We ran GGA-PBEsol on Al substituting for Mo at the (112)[1-10] symmetric tilt grain boundary in C11b MoSi2 (one solute atom per 0.82 nm²) (remark: not checked against measurements) and found that its segregation energy from a substitutional site in bulk MoSi2 (negative if bound) (most stable site) is -1.16 eV. We ran HISS on the point defect Fe_Si in 4H-silicon carbide (space group P63mc, no. 186) (on the hexagonal site of Si, net spin 5 μB at charge -1 and 4 μB at charge -2) and found that its mass-weighted displacement ΔQ between the charge states (-1/-2) is 0.49 amu^½ Å and its largest displacement of an atom between the charge states (-1/-2) is 0.05 Å. We ran HSE on La on Zr's site next to a vacancy of O in HfZrO4 (space group Pc) (polar orthorhombic phase, Hf and Zr in alternate (001) planes, charge 0, spin 1/2, on the O site with 1 Hf and 2 Zr at a mean 2.11 Å, about C1 symmetry, nucleus: O with 2 Zr at 2.13 to 2.27 Å and 2 Hf at 2.14 to 2.17 Å, 2.17 Å from the atom with the most spin) and found that its isotropic ¹⁷O hyperfine coupling a is -9.64 MHz, its axial ¹⁷O hyperfine coupling b (A∥ = a + 2b) is -1.06 MHz, its quadrupole coupling eQVzz/h of ¹⁷O is -1.49 MHz, its field-gradient asymmetry η is 0.20, its net spin on the atom (in its Voronoi cell) is 0.008 electrons and its net s spin on the atom (in its PAW sphere) is 0.001 electrons. We ran ωB97X-D3(BJ) on the gas-phase protolysis Ta((CH3)3CN)(N(CH3)2)3 + (CH3)3CNH2 → Ta((CH3)3CNH)((CH3)3CN)(N(CH3)2)2 + HN(CH3)2 and found that its reaction entropy at 298 K and 1 bar is -1.7 J/(mol K) and its zero-point contribution to the reaction enthalpy is -0.5 kJ/mol. When the point defect Br_Sb in Al8SbAs7 (space group F-43m, no. 216) (an ordered alloy) is calculated with HSE, the distance from the Br atom to its nearest neighbour, Al (charge +2) is 2.70 Å, the displacement of the Br atom from the lattice site (charge +2) is 0.03 Å, the distance from the Br atom to its nearest neighbour, Al (charge 0) is 2.62 Å and the displacement of the Br atom from the lattice site (charge 0) is 0.13 Å. When the reaction YCl3(DME)* + 3 H* (on O) → Y vacancy holding 3 H + YCl3(DME)(g) (DME = 1,2-dimethoxyethane) at a top Y atom (originally bonded to 5 O) on Y2O3 (bixbyite), (111) surface, no adsorbates (1.94 nm² cell) is calculated with HSE06-D3(BJ)//r2SCAN+rVV10 (remark: not checked against measurements; a state may be metastable), the desorption energy of the etch product is 6.63 eV. When a Ga atom (bonded to 4 O; 2.59 Å from the defect) at interstitial H (charge +1; as a hydroxyl; nearest metals Zn at 2.3 Å, Zn at 2.4 Å, Ga at 2.6 Å, Zn at 2.7 Å and Zn at 3.1 Å) in amorphous gallium-zinc oxide (1:2 Ga:Zn) is calculated with LAK on r2SCAN geometries (remark: such values missed their lab check; a learned potential made the glass; includes a lasting rearrangement of the glass; the sign means little, as η is near 1), the quadrupole coupling C_Q of ⁷¹Ga is -18.0 MHz. When the product complex of the gas-phase abstraction Al(C2H5)3 + O → Al(C2H4)(C2H5)2 + OH (triplet) is calculated with r2SCAN-D4//ωB97X-D3(BJ) (remark: not checked against measurements), the enthalpy at 298 K relative to the separated reactants is -329.8 kJ/mol.